First-principles data

The V<sub>O</sub>–Mg<sub>Hf</sub> center in ferroelectric orthorhombic hafnia (charge +1, spin 1/2, on the O site with 3 Hf at a mean 2.10 Å, about C1 symmetry, nucleus: O with 3 Hf at 2.09 to 2.12 Å, 2.62 Å from the atom with the most spin) was studied in HSE06 (remark: this charge is never the stable one; the electron may be partly the host's own), where its ¹⁷O principal hyperfine coupling constant (smallest in magnitude) equals -0.02 MHz, its ¹⁷O HFC principal value A<sub>ii</sub> (second largest in magnitude) equals -0.23 MHz, its ¹⁷O HFC principal value A<sub>ii</sub> (greatest in magnitude) equals -16.2 MHz and its core correction A<sub>1c</sub> to the ¹⁷O Fermi-contact hyperfine coupling equals 4.17 MHz.